TiTaRu2 (Fm-3m), neutral Ru vacancy, 32-atom cell, from the pure elements by r²SCAN (remark: doubtful: it includes the strain energy of another functional's geometry) -> formation energy E_f 1.6 eV
Bi4S3Te3 (No. 2), neutral S-on-Te antisite (S_Te) (3-fold site), 30-atom cell, from the pure elements by PBE+D3(BJ) -> formation energy E_f -0.3 eV
Co4NiSi10 (No. 2), neutral interstitial Si (Si_i), 30-atom cell, from the pure elements by PET-OMat-S (machine-learned potential) -> formation energy E_f 2.3 eV
2H-tungsten diselenide (No. 194), neutral Se monovacancy (V_Se), 24-atom cell, Se-rich by SevenNet-0 (machine-learned potential) (remark: doubtful: it includes the strain energy of another functional's geometry) -> formation energy E_f 2.8 eV